Computed values

1. a-SiO$_2$ slab with 4.1 surface OH per nm², reaction [C2H3O2]* + RuCp2 → C5H5* + [C2H3O2]Ru(C5H5) (RuCp2 = bis(cyclopentadienyl)ruthenium) at a full inhibitor layer of acetic acid (bound by AcOH + OH* → C2H3O2* + H2O; 3.4 per nm²), 1.45 nm² surface unit cell, gas-phase pressure of 10 Pa: transition-state theory on optB88-vdW//r2SCAN+rVV10 (remark: not checked against measurements; from a constrained structure, not a true saddle; one patch of a glass that a learned potential made; the slab has a lower form; with estimated vibrations) lg(k/s⁻¹) for the reaction starting from the adsorbed state, 250 °C -24.0
2. amorphous Si$_3$N$_4$, surface groups: 4.3 NH$_2$/nm² + 4.3 NH/nm², reaction N-[C4H8O]* + HfCp2Me2 → N-Hf(C5H5)2Me* + [C4H8O]Me* (HfCp2Me2 = bis(cyclopentadienyl)dimethylhafnium) at a full inhibitor layer of butanal (bound by butanal → C4H8O*; 0.9 per nm²), 1.16 nm² surface unit cell, gas-phase pressure of 10 Pa: transition-state theory on rev-vdW-DF2//r2SCAN+rVV10 (remark: not checked against measurements; a structure isn't fully relaxed; from a constrained structure, not a true saddle; its edge-sharing tetrahedra may be unusually reactive; one patch of a glass that a learned potential made; the slab has a lower form; with estimated vibrations) lg(k/s⁻¹) for the reaction starting from the adsorbed state, 250 °C -31.6